Simulation summary

r2SCAN-L predicts that MoBiN3 [No. 26] has a hole mass (harmonic mean over directions) of 0.524 m_e.
DFT (r2SCAN) gives Zn2Cd2Mg2TeSe5 [No. 6] a hole mass (harmonic mean over directions) of 0.465 m_e, a highest zone-centre vibration of the computed cell of 308.0 cm⁻¹ and an energy of mixing from MgCdZnTe3 and MgCdZnSe3 in the R3m structure of 33.16 meV/atom.
TASK gives Hg3CdMgS5 [No. 160] a hole mass (harmonic mean over directions) of 0.338 m_e.
TM gives Si3CO8 [No. 5] a hole mass (harmonic mean over directions) of 2.087 m_e and an energy of mixing from SiO2 and CO2 in the P41212 structure of 26.57 meV/atom.
DFT (PBEsol) gives AgRbF2 [No. 166] (remark: doubtful) a hole mass (harmonic mean over directions) of 4.268 m_e.
DFT (PBEsol) gives Al2GaN2As [No. 4] (remark: doubtful) a hole mass (harmonic mean over directions) of 0.927 m_e.
v2-sregTM predicts that Au2B2STe2Se [No. 5] (remark: doubtful) has a hole mass (harmonic mean over directions) of 0.475 m_e.
mBJ predicts that Be4CsAs3 [No. 123] has a hole mass (harmonic mean over directions) of 0.338 m_e.
hybrid DFT (HSE06) predicts that In4Al4SbAs7 [R3m] (remark: doubtful: the gap is so narrow that the bands may be inverted) has a hole mass (harmonic mean over directions) of 0.199 m_e.
BLYP+U gives CoAuS2 [No. 194] a hole mass (harmonic mean over directions) of 0.618 m_e.
DFT (LDA) gives Bi6Mg4O13 [No. 38] (remark: doubtful) a hole mass (harmonic mean over directions) of 2.140 m_e.
DFT (LDA) predicts that Cs2KAt3 [P-3m1] has a hole mass (harmonic mean over directions) of 0.883 m_e, a shear modulus (Hill average) of 5.79 GPa, a Young's modulus (Hill average) of 15.15 GPa, an elastic constant C11 of 20.55 GPa and an elastic constant C12 of 7.21 GPa.